An O atom (bonded to 2 In and 1 Ga; 3.40 Å from the defect) at an O vacancy holding one H (charge +1; as H on metal; the missing O was bonded to 1 In and 2 Ga; nearest metals Ga at 1.9 Å, Ga at 2.1 Å, In at 2.3 Å, Zn at 2.8 Å and Zn at 3.1 Å) in amorphous InGaZnO4 (a-InGaZnO4) was studied in LAK on r2SCAN geometries (remark: such values missed their lab check; a learned potential made the glass; includes a lasting rearrangement of the glass), where its oxygen-17 quadrupolar coupling C_Q equals 3.97 MHz.